Calculated properties

| compound | case | theory | remark | result |
|---|---|---|---|---|
| unsupported (001) nanosheet comprising 6 cationic layers of orthorhombic Pca21-ZrO2 | polar axis along c, 1×2 supercell, positive face with 2 added OH⁻ and negative face with 2 added H⁺, 1 substitutional Al on Zr and 1 substitutional F on O per 53 Å² cell, dopants in the outermost cation plane on the negative side | r²SCAN+rVV10 | not checked against measurements; sensitive to the arrangement of H; the k-mesh can miss a band edge | ionization potential E_vac − E_VBM at the positively polarized surface 6.49 eV; ionisation energy at the polarisation's negative face 6.60 eV; electron affinity E_vac − EC on the side with positive bound polarization charge 2.66 eV; electron affinity of the negative polar surface 2.77 eV; computed electronic band gap (counting any surface states) 3.83 eV |
| substrate-free ultrathin film of anatase-type TiO2 (parent space group I41/amd, (101) orientation, 6 cation layers) | 2×1 cell, bare, 1 Zn on Ti sites and 1 O vacancy per 39 Å² cell, dopants in the outermost cation layer | r²SCAN+rVV10 | not checked against measurements; the k-mesh can miss a band edge | ionization energy (IE) on the side nearer the dopant atoms 7.23 eV; E_vac − E_VBM at the far surface 7.40 eV; χ (dopant-side surface) 4.88 eV; electron affinity (E_vac − EC), far face 5.05 eV; computed electronic band gap (counting any surface states) 2.35 eV |
| unsupported (010) nanosheet comprising 6 cationic layers of antipolar Pbca-HfO2 | indices for (a, b, c) = (10.0, 5.2, 5.0) Å, 2 HF(ads) per 50 Å² on each side | one-shot HSE06 on r²SCAN+rVV10 orbitals and geometries | not checked against measurements; sensitive to the arrangement of H; the k-mesh can miss a band edge | energy from the valence band maximum to the vacuum level (average of both surfaces) 8.46 eV; electron affinity averaged over both surfaces 2.42 eV; computed electronic band gap (counting any surface states) 6.04 eV |
| vacuum-separated Hf0.5Zr0.5O2 (101) slab containing 3 cation planes and constructed from the tetragonal structure (space group P42/nmc) | indexed on a 3.6 × 3.6 × 5.2 Å cell, Hf and Zr in alternate planes, in-plane lattice relaxed, with areas as cut, bare | HSE06 on r²SCAN+rVV10 geometries | not checked against measurements; the k-mesh can miss a band edge | ionization energy of the surface with the higher vacuum level 8.16 eV; ionization energy of the surface with the lower vacuum level 8.13 eV; electron affinity (E_vac − EC), higher-E_vac face 2.54 eV; depth of the conduction band minimum below the lower of the two surface vacuum levels 2.51 eV |